DFT results

amorphous Nb0.6Si0.4O2.3 on GaN; r2SCAN with hybrid band edges (remark: a learned potential made the glass; this method missed its lab check); hole barrier 1.701 eV
amorphous Sc₀.₈Y₀.₂O₁.₅/1L-MoS₂ stack; r2SCAN with hybrid band edges (remark: a learned potential made the glass; this method failed its lab check); hole barrier 0.554 eV
amorphous Sc₀.₈B₀.₂O₁.₅/GaN stack; r2SCAN with hybrid band edges (remark: a learned potential made the glass; this method missed its lab check); hole barrier 0.993 eV
amorphous SrₓMg₁₋ₓO (x = 0.9)/GaN stack; r2SCAN with hybrid band edges (remark: a learned potential made the glass; this method missed its lab check); hole barrier 0.26 eV
Fm-3m CoSi2(110) on R3m GeTe(11-20); r2SCAN+rVV10 with HSE06 band edges (remark: this method failed a lab check: a barrier's change between two metals on one substrate); hole barrier -0.07 eV
Ni₃P (110) (I4̄) on top of GeTe (112̄0) (R3m); r2SCAN+rVV10 with HSE06 band edges (remark: this method failed a lab check: a barrier's change between two metals on one substrate); hole barrier -0.17 eV
BAs (001) covered by Ni₃Sn₄; r2SCAN with HSE06 band edges (remark: this method failed its lab check); hole barrier 0.28 eV
amorphous Sr₀.₈Al₀.₂O₁.₁/GaN stack; r2SCAN with hybrid band edges (remark: a learned potential made the glass; this method missed its lab check); hole barrier 0.417 eV
amorphous Ti₀.₇Al₀.₃O₁.₃₅N₀.₃₄/GaN stack; r2SCAN with hybrid band edges (remark: a learned potential made the glass; this method missed its lab check); hole barrier 0.113 eV
AlGaAs₂ (001) covered by PdSb₂; r2SCAN with HSE06 band edges (remark: this method failed its lab check); hole barrier 0.69 eV
Pnma Ni2Ge(001) on R3m GeTe(11-20); r2SCAN+rVV10 with HSE06 band edges (remark: this method failed a lab check: a barrier's change between two metals on one substrate); hole barrier -0.12 eV
Ga₂AsSb (110) covered by CuGa₂; r2SCAN with HSE06 band edges (remark: this method failed its lab check); hole barrier 0.16 eV
amorphous Sr₀.₉Tb₀.₁O₁.₀₅/GaN stack; r2SCAN with hybrid band edges (remark: a learned potential made the glass; 4f levels left out; this method missed its lab check); hole barrier -0.171 eV
amorphous Al₀.₈Ca₀.₂O₁.₀₂N₀.₂₅/1L-MoS₂ stack; r2SCAN with hybrid band edges (remark: a learned potential made the glass; this method failed its lab check); hole barrier 0.805 eV
amorphous Al0.8Zr0.2O1.37N0.15 on GaN; r2SCAN with hybrid band edges (remark: a learned potential made the glass; this method missed its lab check); hole barrier 0.99 eV
amorphous Sr₀.₉Si₀.₁O₁.₁/GaN stack; r2SCAN with hybrid band edges (remark: a learned potential made the glass; this method missed its lab check); hole barrier 0.018 eV
P41212 Ti5Si4(001) on Fm-3m SrPo(100); r2SCAN+rVV10 with HSE06 band edges (remark: this method failed a lab check: a barrier's change between two metals on one substrate); hole barrier 0.56 eV
amorphous SiO₂/3C-SiC (001) stack; r2SCAN with dielectric-dependent hybrid r2SCAN band edges (remark: a learned potential made the glass; this method failed its lab check); hole barrier 4.45 eV; photoemission threshold 5.79 eV [observed: the interface of SiO2 with SiC (3C): valence band offset = 2.9 eV (SiC's edge is the higher)]
Pd₂Ge (112̄1) (P6̄2m) on top of GeTe (112̄0) (R3m); r2SCAN+rVV10 with HSE06 band edges (remark: this method failed a lab check: a barrier's change between two metals on one substrate); hole barrier -0.12 eV
amorphous Al₀.₈Si₀.₂O₀.₉₇N₀.₄₂/GaN stack; r2SCAN with hybrid band edges (remark: a learned potential made the glass; this method missed its lab check); hole barrier 0.067 eV
Pm-3m TiRu(110) on R3m GeTe(11-20); r2SCAN+rVV10 with HSE06 band edges (remark: this method failed a lab check: a barrier's change between two metals on one substrate); hole barrier 0.17 eV
amorphous Ti₀.₈Al₀.₂O₁.₉/GaN stack; r2SCAN with hybrid band edges (remark: a learned potential made the glass; this method missed its lab check); hole barrier 1.079 eV
amorphous BaₓCa₁₋ₓO (x = 0.6)/GaN stack; r2SCAN with hybrid band edges (remark: a learned potential made the glass; this method missed its lab check); hole barrier -0.453 eV
amorphous Si₀.₇Al₀.₃O₀.₇₄N₀.₇₄/1L-MoS₂ stack; r2SCAN with hybrid band edges (remark: a learned potential made the glass; this method failed its lab check); hole barrier 1.15 eV
Ge (001) covered by LaRh₃; r2SCAN with HSE06 band edges (remark: this method failed its lab check); hole barrier 0.08 eV
amorphous Al₀.₉Ba₀.₁O₁.₀₅N₀.₂₆/4H-SiC stack; r2SCAN with hybrid band edges (remark: a learned potential made the glass; this method missed its lab check); hole barrier 1.739 eV
amorphous Nb₂Si₂O₉/GaN stack; r2SCAN with hybrid band edges (remark: a learned potential made the glass; this method missed its lab check); hole barrier 1.865 eV
amorphous Ba0.8Be0.2O1 on GaN; r2SCAN with hybrid band edges (remark: a learned potential made the glass; this method missed its lab check); hole barrier -0.112 eV
Ti₂InN (0001) (P6₃/mmc) on top of SrMg₂Bi₂ (0001) (P3̄m1); r2SCAN+rVV10 with HSE06 band edges (remark: this method failed a lab check: a barrier's change between two metals on one substrate); hole barrier 0.60 eV
TiW (100) (Fd3̄m) [bcc (100)] on top of GeTe (112̄0) (R3m); r2SCAN+rVV10 with HSE06 band edges (remark: this method failed a lab check: a barrier's change between two metals on one substrate); hole barrier 0.06 eV